DFT results

Formula  Case  Theory  Remark  Harmonic wavenumber (intensity-weighted mean) [cm-1]  Anharmonic wavenumber (Morse estimate) [cm-1]  Harmonic wavenumber with D in place of H [cm-1]
α-cristobalite SiO2(101) slab bearing 4.9 single silanols (≡Si-OH) per square nanometer of surface  band of the symmetric C-H stretch of CH3 bonded to N (5 modes per cell) at the reacting site after the step Zr-O-H* + Hf(NMe2)4 → Zr-O-Hf(NMe2)3* + HNMe2 (earlier: ZrCl4 binds at O-H and loses Cl as HCl, then H2O replaces the grafted group's Cl with OH, releasing HCl (three times)), 1.6 nm² cell  r2SCAN+rVV10  such values missed their lab check in r2SCAN+rVV10; the product may have lower forms  2936  2802  2109